[one-shot HSE06 on r2SCAN+rVV10 orbitals and geometries] free-standing (111) slab of cubic (Fm-3m) HfO2 with 3 cation layers, both faces clean, not allowed to lower its symmetry (remark: not checked against measurements; keeps its phase only while its symmetry is held; the k-mesh can miss a band edge): electron affinity (from the bulk band edge, mean of both faces) = 2.39 eV
[one-shot HSE06 on r2SCAN+rVV10 orbitals and geometries] a free-standing (001) film of 6 cation layers cut from monoclinic (P21/c) ZrO2, at -1.5% biaxial strain, bare (remark: not checked against measurements; the k-mesh can miss a band edge): electron affinity (from the bulk band edge, mean of both faces) = 3.16 eV
[HSE06 on r2SCAN+rVV10 geometries] a free-standing (001) film of 6 cation layers cut from tetragonal (P42/nmc) Hf0.5Zr0.5O2, indexed on a 3.6 × 3.6 × 5.2 Å cell, Hf and Zr in alternate planes, with 2 HF taken up on each face per 26 Å² cell (remark: not checked against measurements; it may have no barrier to the lower form; sensitive to the arrangement of H; only metastable; the k-mesh can miss a band edge): electron affinity (from the bulk band edge, mean of both faces) = 2.86 eV